{"compound": "CoNiSi2", "space_group": "Pmm2", "method": "r2SCAN meta-GGA", "net moment [μB/atom]": 0.1}
{"compound": "HfVO4", "space_group": "Cmmm", "system": "1 + 1 superlattice", "method": "LDA+U", "net moment [μB/atom]": 0.2}
{"compound": "HgZnMn6CN", "space_group": "P4mm, No. 99", "system": "SL with (m, n) = (1, 1)", "method": "DFT-LDA", "net moment [μB/atom]": 1.3}
{"compound": "CoI2", "system": "sheet, two layers, turned 180°, I over a deeper I", "method": "DFT-LDA", "net moment [μB/atom]": 0.3}
{"compound": "silver manganese cobalt oxide Ag2MnCoO4", "space_group": "P-3m1, No. 164", "system": "SL with (m, n) = (1, 1)", "method": "PBE+U", "remark": "doubtful: the run may have ended in a false, metastable or unconverged electronic or spin state", "net moment [μB/atom]": 1.0}
{"compound": "chromium selenide CrSe2", "system": "2D sheet, bilayer, 180° twist, Se on top of Se", "method": "PW91", "net moment [μB/atom]": 0.7}
{"compound": "Co-Pt-Cu-Ni compound Co2Pt2CuNi", "space_group": "Pmm2, No. 25", "system": "SL with (m, n) = (1, 1)", "method": "DFT (PBEsol)", "net moment [μB/atom]": 0.8}
{"compound": "FeBr2", "system": "sheet, two layers, parallel, Br over a deeper Br", "method": "rev-vdW-DF2", "net moment [μB/atom]": 1.3}
{"compound": "VAsBr", "system": "sheet", "method": "DFT-LDA", "net moment [μB/atom]": 0.2}
{"compound": "Co-Pd compound CoPd", "space_group": "R-3m, No. 166", "system": "SL with (m, n) = (1, 1)", "method": "DFT (PBEsol)", "net moment [μB/atom]": 1.1, "experiment": "CoPd (phase not stated): saturation moment per atom 1.16 μB"}
{"compound": "Sr-Eu-Tl compound SrEuTl4", "space_group": "P-6m2, No. 187", "system": "SL with (m, n) = (1, 1)", "method": "PW91+U", "net moment [μB/atom]": 1.2}
{"compound": "iron nickel boride FeNiB2", "space_group": "Amm2, No. 38", "method": "PW91", "net moment [μB/atom]": 0.3}
{"compound": "Al-In-Mn-Ni compound AlInMnNi", "space_group": "P4mm, No. 99", "system": "SL with (m, n) = (1, 1)", "method": "r2SCAN meta-GGA", "net moment [μB/atom]": 0.8}
{"compound": "NiBr2", "system": "sheet", "method": "DFT (PBE)", "net moment [μB/atom]": 0.7}
{"compound": "TiCrN2", "space_group": "P4/mmm", "method": "TPSS", "net moment [μB/atom]": 0.6}
{"compound": "Fe-Co-Ni compound Fe2Co3Ni3", "space_group": "P-4m2, No. 115", "method": "r2SCAN+rVV10", "net moment [μB/atom]": 1.6}